Simulation summary

H-terminated InN(0001)-(2×2) with N adatoms, reaction B(C2H5)3(g) + H* → B(C2H5)2* + C2H6(g) (exchange with a surface group; the molecule's C atom bonds to the surface group's H atom, and the rest of the molecule stays on the surface) at a surface N adatom, periodic surface cell, 1.30 nm² by r2SCAN+rVV10 (remark: not checked against measurements) -> adsorption energy before reaction (negative if bound) -1.48 eV, reaction energy (from the separated reactants to the separated products) -1.49 eV, reaction energy (from the separated reactants to the adsorbed products, before desorption) -1.80 eV, desorption energy of the gaseous product 0.32 eV
α-AlF3(01-12) (CN = 5 site), ligand transfer F* + B(CH3)3 → CH3* + BF(CH3)2, which hands CH3 to a top Al atom (originally bonded to 5 F), 1.92 nm^2 surface supercell by rev-vdW-DF2//r2SCAN+rVV10 (remark: not checked against measurements) -> adsorption energy before reaction (negative if bound) -0.55 eV, reaction energy (from the separated reactants to the separated products) 1.16 eV, reaction energy (from the separated reactants to the adsorbed products, before desorption) 0.00 eV, desorption energy of the gaseous product 1.16 eV
OH-terminated β-Ga2O3(010) with 5.8 terminal OH/nm² plus 5.8 bridging OH/nm², reaction OH* + N2H4 → NHNH2* + H2O (surface group's replacement), periodic surface cell, 1.37 nm² by ωB97M-V//r2SCAN+rVV10 (remark: not checked against measurements) -> adsorption energy before reaction (negative if bound) -1.48 eV, reaction energy (from the separated reactants to the separated products) 0.64 eV, reaction energy (from the separated reactants to the separated products, at the best site found) 0.11 eV, reaction energy (from the separated reactants to the adsorbed products, before desorption) -0.30 eV, desorption energy of the gaseous product 0.95 eV
(2×1)-reconstructed Si(100) carrying one Cl on every dimer atom, etch step (*Si)2(*SiCl)SiCl + Cl(g) → (*Si)2SiCl2 + *SiCl• (Cl• breaking the Si-Si dimer bond; biaxially strained by +2%), 1.23 nm^2 surface supercell by RPBE//r2SCAN+rVV10 (remark: not checked against measurements; without the halogen atom's spin-orbit coupling) -> adsorption energy before reaction (negative if bound) -0.11 eV, reaction energy (from the separated reactants to the product) -0.96 eV